Simulation summary

Task: estimate the HISS result for model 2 of the a-SiO2/a-InGaZnO4 interface with a nearby O vacancy and added Cl (distance from interface 1 into the amorphous SiO2: 1.7 Å) (remark: one site in one model; one charge is only metastable; a nearby site is lower; a lower state of another sort isn't counted; the same calculation in HSE06 missed its lab check).
Answer: thermodynamic transition level ε(+1/0) relative to the valence band maximum of amorphous InGaZnO4 4.35 eV